Computed values

L12 MnPt3 [Pm-3m], Ir substitutional on Pt, 8.33% Ir by PBEsol → density of states within about 0.4 eV of the Fermi energy 0.862 states/eV per atom, spin polarisation of the electronic states near the Fermi level 41.02 %, total magnetic moment per cell 16.03 μ_B, largest single-site spin moment (m_max) 3.702 μ_B
Sc2Rh4Cu2B [I4/mmm], Ga substitutional on B, 1 in 4 by HSE06 → density of states within about 0.4 eV of the Fermi energy 0.200 states/eV per atom